{"compound": "vanadium chromium molybdenum nitride VCrMo2N4", "space_group": "P-3m1, no. 164", "system": "(11-20) slab, 4.2 Å film", "method": "PBE", "remark": "doubtful", "work function Φ [eV]": 3.96}
{"compound": "iridium molybdenum oxide IrMoO5", "space_group": "Amm2, no. 38", "method": "PBE", "electronic DOS in a window of about ±0.2 eV centered on the Fermi energy [states/eV per atom]": 0.278, "G_VRH [GPa]": 80.53, "VRH Young's modulus [GPa]": 212.7}
{"compound": "MoSeTe", "space_group": "P63mc, no. 186", "method": "LDA", "calculated largest eigenvalue gap in the neighborhood of the Fermi level [eV]": 0.599, "calculated energy of the lowest unoccupied state relative to the highest occupied state [eV]": 0.599}
{"compound": "half-Heusler BiPtDy", "method": "r2SCAN", "electronic DOS in a window of about ±0.2 eV centered on the Fermi energy [states/eV per atom]": 2.519, "average band velocity magnitude at E_F [10⁵ m/s]": 0.498, "spin polarization around the Fermi energy [%]": -94.62, "largest single-site spin moment (m_max) [Bohr magnetons]": 4.856}
{"compound": "Sc5AlN6", "space_group": "C2/m", "method": "PBEsol", "shortest interatomic distance [Å]": 2.148}
{"compound": "Zr2Ga", "space_group": "I4/mcm", "method": "PBEsol", "electronic DOS in a window of about ±0.2 eV centered on the Fermi energy [states/eV per atom]": 0.941}
{"compound": "B20 cobalt monogermanide", "system": "As substitutional on Ge (As_Ge), 1 in 16", "method": "PBEsol", "lattice constant a [Å]": 4.571, "mean dopant-site bond length (CN = 13) [Å]": 2.629, "relative variation of the volume per atom [%]": 0.182}
{"compound": "InAlAsSb", "space_group": "P3m1", "system": "(11-20) surface, 4.3 Å film", "method": "SevenNet-0 (machine-learned potential)", "surface energy [J/m^2]": 0.28}
{"compound": "β-Si3N4", "space_group": "P63/m", "system": "(0001) surface, 5.8 Å film", "method": "LDA", "electron affinity [eV]": 4.18, "experiment": "Si3N4 (amorphous): electron affinity 2.1 eV"}
{"compound": "MoW2S5Te", "space_group": "Cm, no. 8", "system": "atomically thin sheet, 2 layers", "method": "PBE", "remark": "doubtful", "conduction-band effective mass [m_0]": 0.48}
{"compound": "tungsten molybdenum nitride WMoN2", "space_group": "Imm2, no. 44", "system": "(100) slab, 4.3 Å film", "method": "PBE", "surface energy [J/m^2]": 1.95}
{"compound": "SiGe", "space_group": "P3m1, no. 156", "method": "GFN1-xTB (tight binding)", "calculated largest eigenvalue gap in the neighborhood of the Fermi level [eV]": 0.263, "calculated energy of the lowest unoccupied state relative to the highest occupied state [eV]": 0.263, "experiment": "Si0.5Ge0.5 (alloy, amorphous): optical gap 1.43 eV (film, hydrogenated a-Si,Ge:H, about 50 at.% Ge, magnetron sputtered, Tauc plot)"}